First-principles data

A C atom (in C4H10N; bonded to 2 H, N and C; one of 2 alike) of reacted SiH2(NEt2)2 (split into C4H12NSi (on O) and C4H10N (on Si)) on dried amorphous SiO2, with strained, exposed Si and 1.4 free OH per nm² (coverage 0.69 per nm²) was studied in r2SCAN ΔSCF on r2SCAN+rVV10 geometries (remark: not checked against measurements; one small patch, and a learned potential made the glass; the surface is metastable, as it has a lower form; other products may be lower), where its core-level C 1s binding-energy shift (relative to C bonded to 2 H, N and C in gaseous SiH2(NEt2)2) equals 0.02 eV, its initial-state part of the C 1s shift (relative to C bonded to 2 H, N and C in gaseous SiH2(NEt2)2) equals 0.66 eV and its final-state (screening) part of the C 1s shift (relative to C bonded to 2 H, N and C in gaseous SiH2(NEt2)2) equals -0.64 eV.